Calculated properties

| compound | case | functional | electron affinity [eV] |
|---|---|---|---|
| GeBiSbTe4 | 2D sheet | PBE | 4.22 |